First-principles data

DFT (PBEsol) run on ruthenium monosilicide (RuSi) in Pm3̄m, Ti-on-Ru substitution (TiRu) (remark: not checked against measurements; it's magnetic in only some functionals) finished: ΔEf relative to the most stable Ti site (Ru-rich limit set by E_f = 0 for a native defect) = 2.38 eV, ΔEf relative to the most stable Ti site (Si-rich limit set by E_f = 0 for a native defect) = 0.00 eV, defect formation energy relative to the lowest-energy Ti site, with chemical potentials halfway between their extremes = 0.82 eV
hybrid DFT (HSE06) run on diamond-cubic germanium, substitutional P next to substitutional Ga (PGe–GaGe), experimental lattice constants, q = 0, C_3v point group finished: mean P–Ge distance over 3 neighbors of the defect P atom in a 64-site cell with one k-point = 2.402 Å
LAK on r²SCAN geometries run on amorphous phase of In-Ga-Zn-O with 2:1:1 cation stoichiometry, H atom (neighbours Zn at 1.74 Å (which has 3 O), In at 1.94 Å (4 O), In at 2.41 Å (4 O); nearest O at 2.76 and 2.91 Å) at an O vacancy holding one H (charge +1; as H on metal; the missing O was bonded to 3 In and 1 Zn; nearest metals Zn at 1.9 Å, In at 2.1 Å, In at 2.5 Å, In at 2.6 Å and Zn at 3.5 Å) (remark: such values missed their lab check, which had only other elements; a learned potential made the glass) finished: ²H quadrupole coupling C_Q (eQV_zz/h) = 0.036 MHz, asymmetry parameter of the nuclear quadrupole interaction = 0.63
hybrid DFT (HSE06) run on diamond cubic elemental silicon in Fd3̄m, substitutional Mn (MnSi), lowest-energy configuration for each charge state finished: hydrostatic strain-induced shift in formation energy for charge state q = +1 at ΔV/V = -1.5%, with EF at the valence band maximum = 56 meV, hydrostatic strain-induced shift in formation energy for charge state q = +1 at ΔV/V = +1.5%, with EF at the valence band maximum = -59 meV, change in defect formation energy at +2% biaxial strain in the (001) plane, most favorable orientation, charge state +1, Fermi level at the VBM = 31 meV, formation energy at -1% strain under [110] uniaxial stress relative to the unstrained crystal, charge state +1, energetically most favourable orientation, Fermi level at the valence band maximum = 90 meV, formation energy at +1% strain under [110] uniaxial stress relative to the unstrained crystal, charge state +1, energetically most favourable orientation, Fermi level at the valence band maximum = 11 meV
HISS run on interstitial O in amorphous In-Zn oxide (In:Zn = 1:5) (remark: a learned potential made the glass; not checked against measurements, and a related check on crystals missed) finished: σ[ε(0/-2)], site-to-site = 0.27 eV, site-to-site standard deviation of the charge transition level ε(0/-2) relative to the VBM = 0.21 eV
hybrid DFT (HSE06) run on beta-gallia, native O interstitial next to a Si-on-Ga substitution (Oᵢ–Si_Ga), charge 0, spin 1/2, on the Ga site with 4 O at a mean 1.84 Å, about C1 symmetry, nucleus: Ga with 6 O at 1.93 to 2.12 Å, 2.6 Å from the atom with the most spin (remark: this charge is never the stable one; the isotropic part lacks core polarization) finished: gallium-69 hyperfine parameter along the principal axis of weakest coupling = -20.4 MHz, ⁶⁹Ga A-tensor eigenvalue of intermediate magnitude = -21.1 MHz, ⁶⁹Ga principal hyperfine coupling constant (largest in magnitude) = -22.3 MHz
scalar-relativistic r²SCAN run on isolated neutral Tc–Tl atom pair, lowest state identified, spin-unrestricted SCF finished: S² expectation value at an internuclear distance of 1.5 Å = 2.10, S² expectation value at an internuclear distance of 1.6 Å = 2.06, S² expectation value at an internuclear distance of 1.8 Å = 6.14, S² expectation value at an internuclear distance of 2 Å = 6.16, S² expectation value at an internuclear distance of 2.2 Å = 6.23, S² expectation value at an internuclear distance of 2.4 Å = 6.33
RPBE run on Zr segregant at the O-terminated Cu(111)/SiO₂(0001) coincidence interface (SiO₂ as α-quartz), Γ = 1/0.66 atoms/nm², 4:1 interface supercell, twisted by 0°, SiO₂ lattice strained 2.8% and 2.8% (remark: the same calculation in r2SCAN missed its lab check; an idealized interface, with no sites tried inside the SiO2; the fracture surfaces are metastable; the conductor would break within itself first; the bare oxygen-rich face may have a lower form) finished: ΔW_sep per solute atom (Rice-Wang), solute on the Cu fracture surface, negative for embrittlement = 3.52 eV